DFT results

We ran PBEsol on a neutral missing In atom (v_In) in Ni4AgIn (F-43m, cubic) (vs. pure elements, 24 atoms/cell) (remark: not the ground state; doubtful) and found that its formation energy is 2.7 eV.
We ran PET-MAD-S 1.6 (machine-learned potential) on a neutral Ga vacancy (next to 6 Ga) in Zn3Ga5 (R-3m) (32-atom cell, Ga-rich) and found that its formation energy is -0.2 eV.
When neutral interstitial C (C_i) in Ta2Nb3C2N3 (P3m1, trigonal) (vs. pure elements, 40 atoms/cell) is calculated with HSE06 (remark: doubtful: it includes the strain energy of another functional's geometry), the formation energy is 0.3 eV.
When a neutral Ni vacancy (10-fold site) in YFe4Ni8 (C2/m) (26-atom cell, from the pure elements) is calculated with N12 (remark: doubtful: it includes the strain energy of another functional's geometry), the formation energy is 1.8 eV.
When a neutral Ge-on-Pb antisite in Sr2PbGe2 (Cmmm) (30-atom cell, from the pure elements) is calculated with PBEsol, the formation energy is 0.5 eV.
We ran PBEsol on a neutral missing Hg atom (v_Hg) (site 2 of 3) in Hg3Zn3SeTe5 (Pm, monoclinic) (vs. pure elements, 24 atoms/cell) and found that its formation energy is 1.5 eV.
We ran PBEsol on a neutral missing Cs atom (v_Cs) in CsAu3S2 (P-3m1, trigonal) (vs. pure elements, 36 atoms/cell) (remark: doubtful) and found that its formation energy is 3.3 eV.
We ran HSE06 on a neutral missing Fe atom (v_Fe) in Mn2FeInN (P4/mmm, tetragonal) (vs. pure elements, 30 atoms/cell) (remark: doubtful: it includes the strain energy of another functional's geometry) and found that its formation energy is 0.0 eV.
When a neutral Co-on-Ge antisite defect (Co_Ge) (9-fold site) in La2CoGe2 (C2/m, monoclinic) (vs. pure elements, 30 atoms/cell) is calculated with r2SCAN+rVV10 (remark: doubtful: it includes the strain energy of another functional's geometry), the formation energy is 1.8 eV.
We ran PBEsol on a neutral Pt-on-Al antisite defect (Pt_Al) (site 2 of 2) in TaPt12Al3 (P4/mmm, tetragonal) (vs. pure elements, 32 atoms/cell) and found that its formation energy is 3.1 eV.
We ran HSE06 on a neutral missing Ga atom (v_Ga) in Na2Ga2GeS6 (Fdd2, orthorhombic) (vs. pure elements, 44 atoms/cell) and found that its formation energy is 4.3 eV.
When a neutral missing Mg atom (v_Mg) (next to 3 S and 1 Se) in Mg2Cd2S3Se (R3m, rhombohedral) (vs. pure elements, 32 atoms/cell) is calculated with r2SCAN, the formation energy is 5.9 eV.
When a neutral Sn vacancy (site 1 of 2) in TiSn2Pt2Se10 (P3m1) (45-atom cell, from the pure elements) is calculated with r2SCAN+rVV10, the formation energy is 3.0 eV.
We ran HSE06 on a neutral missing H atom (v_H) (site 1 of 3) in CsB3H8 (Cmcm, orthorhombic) (vs. pure elements, 72 atoms/cell) and found that its formation energy is 1.8 eV.
We ran r2SCAN+SOC on neutral interstitial Si (Si_i) in SrLaSi3 (Cmcm, orthorhombic) (vs. pure elements, 30 atoms/cell) (remark: doubtful: it includes the strain energy of another functional's geometry) and found that its formation energy is 2.6 eV.
When a neutral missing Mo atom (v_Mo) (next to 7 Mo and 7 Nb) in Nb3Mo4 (R3m, rhombohedral) (Mo-rich case, periodic cell with 28 atoms) is calculated with r2SCAN (remark: doubtful), the formation energy is 4.6 eV.